Computed values

Within harmonic transition-state theory on rev-vdW-DF2, the reaction Ru(cymene)(chd)* → Ru(cyclo[C(CH(CH2)(CH3))CHCHC(CH3)CHCH])(chd)* + H* on Ru(10-15) precovered with 0.6 cymene per nm² (1.69 nm² cell, chd: 1,3-cyclohexadiene, cymene: p-cymene) (remark: this method missed its lab check on clean surfaces' barriers; an adsorbate's ring lies on the surface, and has nearly left its metal; it may split as it lands; the search may have missed a lower arrangement of the layer; may be too fast, as any rise to the separated fragments isn't counted) is found to have a log10 of the forward rate coefficient in s⁻¹ at 200 °C of 7.1, a log10 of the forward rate coefficient in s⁻¹ at 300 °C of 8.1 and a log10 of the forward rate coefficient in s⁻¹ at 400 °C of 8.8.